Computed values

L12 AuAg3 [Pm-3m]; PBE+D4 (remark: doubtful: it includes the strain energy of another functional's geometry); heat of formation -0.05 eV/atom
Y2Sc2AlInN6 [Cm]; vdW-DF-C09; hole effective mass m_h* harmonically averaged over directions 0.477 mₑ
TiTa2Nb2N5(100) slab [C2/m], film 6.9 angstroms in thickness; DFT (PBE); near-Fermi-level density of states (DOS, window half-width ≈ 0.2 eV) 0.431 states/eV per atom
NbMo(100) slab [Cmmm], film 4.8 angstroms in thickness; DFT (PBEsol); average nearest-neighbour interatomic distance 2.648 angstrom; film thickness t from the outermost nuclear positions 2.928 angstrom; min. internuclear distance 2.627 angstrom
Nb2MoSi6 [C222], (001) surface, 6.5 Å film; DFT (PBEsol); work function 4.01 eV
rock-salt tantalum carbide(001) slab [Fm-3m], film 9.0 angstroms in thickness; DFT (PBE); surface energy per unit area 1.59 J/m^2 [observed: TaC (phase not stated): mean surface energy 1.29 J/m² (1373 K)]
2H-copper gallium oxide, Zn_Ga center, 25% Zn doping; DFT (PBE); lattice parameter a 3.036 angstrom; lattice parameter c 11.56 angstrom; average nearest-neighbor distance at the 6-coordinate dopant site 2.068 angstrom; atomic volume change ΔΩ/Ω_0 0.913 %
germanium(110) slab, d_slab = 4.0 Å, hydrogen termination; DFT (PBEsol); surface energy referenced to the bulk and molecular H2 0.349 J/m^2